First-principles data

formula & case & theory & remark & result \\
\hline
the gas-phase protolysis SiH2I2 + (CH3)2NNH2 → SiHI2NHN(CH3)2 + H2 & - & transition-state theory with Eckart tunneling on r²SCAN-D4//ωB97X-D3(BJ) & the same calculation in ωB97M-V missed its lab check on rates & log₁₀ of the rate coefficient in cm³ molecule⁻¹ s⁻¹ at 100 °C in the high-pressure limit -32.0; log₁₀ of the rate coefficient in cm³ molecule⁻¹ s⁻¹ at 200 °C in the high-pressure limit -28.8; log₁₀ of the rate coefficient in cm³ molecule⁻¹ s⁻¹ at 300 °C in the high-pressure limit -26.5; log₁₀ of the rate coefficient in cm³ molecule⁻¹ s⁻¹ at 400 °C in the high-pressure limit -24.9 \\
W atom dissolved interstitially in amorphous SiO2 & charge +3, Fermi level at mid-gap, mean over cells' lowest sites & r²SCAN+rVV10 on r²SCAN geometries & not checked against measurements; a learned potential made the glass & solution energy relative to bulk W 9.10 eV; formation energy with μ_W set to the energy of an isolated W atom 0.75 eV \\
gaseous guan & name: the neutral radical of the N,N'-diisopropyl-2-dimethylamidoguanidinato ligand & G0W0@ωB97X-D3(BJ)//ωB97X-D3(BJ) & not checked against measurements & vertical ionization energy from occupied level 1 (counted from the HOMO, degenerate levels as one) 8.5 eV; vertical ionization energy from occupied level 2 (counted from the HOMO, degenerate levels as one) 8.9 eV; vertical ionization energy from occupied level 3 (counted from the HOMO, degenerate levels as one) 9.5 eV; vertical ionization energy from occupied level 4 (counted from the HOMO, degenerate levels as one) 9.9 eV; vertical ionization energy from occupied level 5 (counted from the HOMO, degenerate levels as one) 11.1 eV; vertical ionization energy from occupied level 6 (counted from the HOMO, degenerate levels as one) 11.6 eV \\
pristine p(2×2)-reconstructed Ge(100) with buckled dimers & C atom (bonded to 3 H and N; one of 8 alike) of intact adsorbed Zr(NMe2)4, coverage 0.78 per nm² & r²SCAN+rVV10 & - & smallest bond length d(C–H) 1.09 Å; longest C-H bond distance 1.10 Å; d_C-N 1.47 Å; height above the topmost non-hydrogen atom of the adsorbate-free surface 1.4 Å \\